SbTe2 (P-3m1, No. 164) was studied in DFT (LDA) (remark: doubtful: the k-mesh, or the interpolation on it, may be too coarse), where its N(E) within ~0.2 eV of EF equals 0.798 states/eV per atom and its mean Fermi velocity ⟨vF⟩ equals 7.701 10⁵ m/s.
Within SCAN, a sheet of InGaSeTe is found to have a harmonic average of the effective mass of holes over crystal directions of 0.209 m_0.
Within PET-OMat-S (machine-learned potential), Au2AlPbO4 (P-6m2, No. 187) is found to have a cell volume per atom of 14.2 Å3/atom.
Within DFT-PBE, Mo2CuAl (P4/mmm, No. 123) is found to have a wavenumber of the lowest-lying optical phonon at the Brillouin zone centre (negative if imaginary) of 134.9 1/cm.
Hf2VN3 (I4/mmm, No. 139) was studied in DFT-PBEsol (remark: doubtful), where its N(E) within ~0.2 eV of EF equals 0.498 states/eV per atom.
Ta3VO10 (Pm) was studied in DFT-PBEsol, where its unit cell dimension a equals 3.879 Å, its b-axis length equals 3.790 Å, its cell length c equals 12.72 Å, its density ρ equals 6.696 g/cc, its average nearest-neighbor distance equals 1.859 Å and its β (conventional cell) equals 90.23 degrees.
Within PW91, SiO2 (C2/c, No. 15) (+1.6% [001] uniaxial strain) (remark: doubtful) is found to have a harmonic average of the effective mass of holes over crystal directions of 2.198 m_0.
ordered Hg0.5Zn0.5S0.5Se0.5 (R3m, No. 160) (-1.5% (0001) biaxial strain) was studied in DFT (LDA) (remark: doubtful: the gap is so narrow that the bands may be crossed or inverted), where its theoretical minimum direct band gap equals 0.115 eV.
Within SevenNet-0+D3(BJ) (machine-learned potential), H12CuPbN2O6 (P-1, No. 2) is found to have a cell volume per atom of 8.0 Å3/atom.
Within DFT-PBE, La2YLuO6 (Pm, No. 6) is found to have a wavenumber of the lowest-lying optical phonon at the Brillouin zone centre (negative if imaginary) of 75.21 1/cm.
A sheet of CoCl2 was studied in DFT-PBE, where its ionization potential equals 6.27 eV.
rock-salt LiCl (Fm-3m, No. 225) (+1% (111) biaxial strain) was studied in GW (G₀W₀@LDA), where its theoretical minimum direct band gap equals 9.071 eV. As measured, unstrained LiCl (rock-salt, Fm-3m) has a band gap of 9.5 eV (approximate).
Within SevenNet-0 (machine-learned potential), a 2D sheet of WSSe (under an in-plane biaxial strain of +1%) is found to have a strain energy Es of 2.764 meV per atom and a mean in-plane stress (σxx + σyy)/2 (negative in compression) of 1.418 N/m.
ordered ZnS0.5Se0.25Te0.25 (P1, No. 1) (P1 configuration, 50% heteroatomic pairs) was studied in Stillinger-Weber (force field), where its ΔE relative to the Cm configuration equals 5.992 meV per atom.
Ruddlesden-Popper Sr2SnO4 (I4/mmm) (-0.8% biaxial strain in the (110) plane) was studied in DFT-r2SCAN, where its cell volume per atom equals 14.8 Å3/atom.
Within SevenNet-0 (machine-learned potential), K2TaSbO6 (P4/mmm) (+2% uniaxial strain along [110]) is found to have a strain energy Es of 4.206 meV per atom and a uniaxial stress (tension positive) of 5.151 GPa.